CCSD(T)//ωB97X-D3(BJ) run on gas-phase dissociation n-C4H10 → nBu + H, parent molecule: butane (remark: not checked against measurements) finished: bond dissociation energy D_0 = 4.29 eV
PBEsol on HSE06 geometries run on monoclinic HfO2 (space group P21/c), interstitial F next to interstitial H, charge -1, spin 1/2, about C1 symmetry, nucleus: Hf with 7 O at 2.05 to 2.22 Å, 3.39 Å from the atom with the most spin (remark: hardly checked against measurements for such a metal; this charge is never the stable one; the orbital term is left out, and may be large; the isotropic part lacks core polarization) finished: ¹⁷⁷Hf Fermi contact hyperfine interaction = 15.5 MHz, dipolar ¹⁷⁷Hf hyperfine coupling constant T (A∥ = a_iso + 2T) = -0.97 MHz
PBE0-D3(BJ)//ωB97X-D3(BJ) run on gas-phase dissociative ionization e⁻ + nPrSH → nPr + SH⁺ + 2 e⁻, parent molecule: 1-propanethiol (remark: not checked against measurements) finished: thermodynamic threshold energy at 0 K = 13.44 eV
r2SCAN+rVV10 run on clean anatase TiO2(101), reaction Ti(hfac)* + Hhfac(g) → Ti(hfac)2* + H* (on O) at a top Ti atom (originally bonded to 5 O), 1.55 nm² supercell (remark: not checked against measurements; a state may be metastable; crowded by its periodic images) finished: reaction energy of the ligand's uptake = -0.45 eV
LAK on r2SCAN geometries run on InGaZnO4 (amorphous, quench rate = 270 K/ps), H atom (neighbours Ga at 1.67 Å (which has 4 O), Zn at 1.82 Å (4 O); nearest O at 2.44 and 2.47 Å) at interstitial H (charge -1; as H on metal; nearest metals Ga at 1.7 Å, Zn at 1.8 Å, Zn at 2.6 Å, In at 3.0 Å and Ga at 3.1 Å) (remark: such values missed their lab check, which had only other elements; a learned potential made the glass; usually not the lowest form at this charge) finished: quadrupolar coupling C_Q(²H) = 0.069 MHz, ηQ = 0.16
scalar-relativistic r2SCAN run on isolated neutral Mn–Os diatomic system, lowest-energy electronic state found finished: E_HOMO at R = 0.3 Å = -5.59 eV, E_HOMO at R = 0.35 Å = -7.07 eV, E_HOMO at R = 0.4 Å = -4.19 eV, E_HOMO at R = 0.45 Å = -4.19 eV, E_HOMO at R = 0.5 Å = -3.93 eV, E_HOMO at R = 0.6 Å = -3.51 eV
r2SCAN meta-GGA run on Al7BN8 (space group Cm), Ti on B's site, an ordered alloy finished: r_min(Ti–N), charge state q = 0 = 1.99 angstrom, Ti displacement from the ideal lattice site, charge state 0 = 0.24 angstrom, r_min(Ti–N), charge state q = -1 = 2.12 angstrom, Ti displacement from the ideal lattice site, charge state -1 = 0.33 angstrom
optB86b-vdW run on an antiparallel bilayer of WS2 in AbA CbC stacking, sites lettered from the bottom, anions in capitals (remark: not checked against measurements) finished: valence band maximum with respect to the top-surface vacuum level = -5.560 eV, E_CBM − E_vac (top side) = -4.055 eV
HSE06 ΔSCF on r2SCAN geometries run on amorphous In-Ga mixed oxide with a molar In-to-Ga ratio of 1:5, O atom (neighbours Ga at 1.80 Å (which has 4 O), Ga at 1.91 Å (6 O), Ga at 1.94 Å (6 O)), defect-free quenched configuration #2 (remark: not checked against measurements; a learned potential made the glass) finished: ΔBE(O 1s) relative to the O mean in the defect-free film = -0.38 eV
HSE06 on r2SCAN geometries run on amorphous Ga-Zn mixed oxide with a molar Ga-to-Zn ratio of 2:1, Ga atom (neighbours O at 1.86, 1.89, 1.91, 1.91 and 2.29 Å; nearest metal Ga at 2.83 Å; 4.52 Å from the defect) at an O vacancy (charge +1; the missing O was bonded to 2 Ga and 1 Zn; nearest metals Zn at 1.9 Å, Ga at 1.9 Å, Ga at 2.5 Å, Ga at 3.1 Å and Ga at 3.2 Å) (remark: a learned potential made the glass; this form is never the stable one in HSE06) finished: local s spin magnetization inside the PAW sphere = 0.002 electrons, p component of the local spin magnetization in the PAW sphere = 0.002 electrons, atomic d spin population ρd within the PAW radius = 0.001 electrons
binary-encounter-Bethe (BEB) theory on Hartree-Fock orbitals with an ωB97M-V threshold run on gaseous GeH3Cl, name: chlorogermane (remark: not checked against measurements) finished: position of the maximum in the electron ionisation cross-section = 64 eV
LAK run on Pt3Tl2 (space group P63/mmc, No. 194), geometry optimized at the r²SCAN level finished: mean Fermi velocity vF = 5.90 ×10⁵ m/s
transition-state theory on rev-vdW-DF2//r2SCAN+rVV10 run on a-Al2O3 (7.2 OH/nm²), reaction [C3H4F3S]* + MoCl5 → Cl* + [C3H4F3S]MoCl4 at a full inhibitor layer of CF3C2H4SH (bound by CF3C2H4SH + OH* → C3H4SF3* + H2O; 2.7 per nm²), 1.11 nm² supercell, gas pressure 10 Pa (remark: not checked against measurements; no saddle was found; one patch of a glass that a learned potential made; the products lie above the transition state; the slab has a lower form; with estimated vibrations) finished: log10 of the site-normalised net rate (s⁻¹) at 250 °C, parallel reactions not considered = 4.1, log10 of the site-normalised net rate (s⁻¹) at 400 °C, parallel reactions not considered = 4.1, log10 of the site-normalised net rate (s⁻¹) at 550 °C, parallel reactions not considered = 4.0
r2SCAN+rVV10 run on amorphous Si3N4 with 4.3 NH2 and 4.3 NH per nm², reaction [C2H2N3]* + Ru(tmm)(CO)3 → [C2H2N3]Ru(tmm)(CO)2* + CO (Ru(tmm)(CO)3 = tricarbonyl(trimethylenemethane)ruthenium) at a full inhibitor layer of 1,2,4-triazole (bound by triazole + NH2* → C2H2N3* + NH3; 3.4 per nm²), less one molecule per cell,, 1.16 nm² cell (remark: not checked against measurements; its edge-sharing tetrahedra may be unusually reactive; one patch of a glass that a learned potential made; the slab has a lower form) finished: energy of the adsorbed products relative to the separated reactants = 0.21 eV
r2SCAN with HSE06 band edges run on zinc-blende Ge0.5Si0.5, Zr(Si), each chemical potential set to the energy per atom of the pure element (remark: not checked against measurements) finished: defect formation energy with EF halfway between the VBM and CBM = 1.82 eV, lowest-formation-energy charge state at midgap = 0.00 e
HSE06-D3(BJ)//r2SCAN+rVV10 run on fivefold site on the (01-12) surface of GaF3, reaction Ga* + PMe3(g) → Ga(PMe3)* at a top Ga atom (originally bonded to 5 F), 2.01 nm² supercell (remark: not checked against measurements) finished: reaction energy of the ligand's uptake = -2.53 eV
r2SCAN meta-GGA run on Ge (Fd-3m) with Al on 0.781% of the Ge sites (3.4×10²⁰ cm⁻³), periodic array of neutral dopants, at the undoped r2SCAN lattice, no spin-orbit coupling, conduction band edge taken at L (remark: not checked against measurements; the band edge that is followed isn't the host's outermost in this method) finished: calculated Eg (undoped host) = 0.448 eV
r2SCAN+rVV10//rev-vdW-DF2 run on HCO on the mixed hafnium/nitrogen-terminated HfN (100) surface (remark: the same calculation in rev-vdW-DF2 missed its lab check; the program warned about an electronic state) finished: formation energy E_f with respect to gaseous CH4, H2O and H2 = 0.88 eV
transition-state theory on optB88-vdW//r2SCAN+rVV10 run on a-SiO2 (4.1 OH/nm²), tetrakis(dimethylamido)zirconium adsorbed on a full inhibitor layer of bis(dimethylamino)dimethylsilane (bound by SiMe2(NMe2)2 + H* → SiC4H12N* + C2H7N; 2.1 per nm²), 1.45 nm² supercell, gas pressure 10 Pa (remark: not checked against measurements; one patch of a glass that a learned potential made; the slab has a lower form; with estimated vibrations) finished: log10(equilibrium coverage) of the molecularly adsorbed species at 250 °C, as a fraction of sites and with reactions neglected = -6.3
PBE0-D3(BJ)//ωB97X-D3(BJ) run on electron-induced heterolytic dissociation Mn(CO)4 → Mn(CO)3⁻ + CO⁺ in the gas phase (remark: not checked against measurements; the double hybrid and the other functionals disagree; a ground state's spin is unsure) finished: thermodynamic threshold energy at 0 K = 13.91 eV
transition-state theory on rev-vdW-DF2//r2SCAN+rVV10 run on bare NiAl(110), bis(cyclopentadienyl)ruthenium adsorbed, 0.92 nm² cell, gas at 10 Pa (remark: not checked against measurements) finished: log10(equilibrium coverage) of the molecularly adsorbed species at 250 °C, as a fraction of sites and with reactions neglected = -7.2
r2SCAN-D4//ωB97X-D3(BJ) run on gas-phase reaction Si(OCH3)3(CH2CH2CH3) + cyclo[OSiH2OSiH2] → Si(OCH3)2(CH2CH2CH3)(OSiH2OSiH2OCH3), second reactant: a molecular model of a siloxane ring of two Si; surface modeled: silica (remark: not checked against measurements) finished: enthalpy barrier at 298 K with respect to the free reactants on the singlet potential energy surface = -6.2 kJ mol⁻¹
optB88-vdW//r2SCAN+rVV10 run on bare Pt(111), reaction Si(nPr)(OMe)3 → Si(nPr)(OMe)2* + OMe* (Si(nPr)(OMe)3 = trimethoxy(propyl)silane), 1.07 nm² cell (remark: r2SCAN+rVV10 missed its lab check on barriers; its electronic state is in doubt) finished: Ea from the adsorbed state = 0.86 eV, transition-state level, with the zero of energy at the separated reactants = -0.41 eV
HSE06 hybrid DFT run on AlSb (space group F-43m), interstitial P, with the pure elements as reservoirs (remark: a lower state may be missing; not checked against measurements) finished: defect formation energy with EF halfway between the VBM and CBM = 2.41 eV, lowest-formation-energy charge state at midgap = -1 e, defect formation energy of the +1 charge state for EF at the valence band edge = 1.93 eV, defect formation energy of the -1 charge state for EF at the valence band edge = 3.29 eV